## Ba2As6O11 (space group P1)
DFT-r2SCAN results
CBM effective mass: 4.00 mₑ

## Ca2CoNb2O8 (space group C2/c)
r2SCAN+U results
CBM effective mass: 7.40 mₑ

## KSrBi (space group Pnma)
r2SCAN+rVV10 results
CBM effective mass: 0.17 mₑ

## MnSb3(PO4)6 (space group P1)
r2SCAN+U results
CBM effective mass: 24.00 mₑ